First-principles data

According to r2SCAN+rVV10 with HSE06 band edges, a V<sub>Te</sub> center in cubic NaPrTe<sub>2</sub> (space group Fd-3m) (Δμ at the growth limit of lowest defect ΔH<sub>f</sub>) (remark: further charges may be stable) has a formation energy with the Fermi level at midgap of 0.65 eV.

At the r2SCAN with HSE06 band edges level, a Be<sub>Mg</sub> center in monoclinic MgBe<sub>2</sub>S<sub>3</sub> (space group Cc) (Δμ at the growth limit of lowest defect ΔH<sub>f</sub>) shows a formation energy with the Fermi level at midgap of 0.01 eV.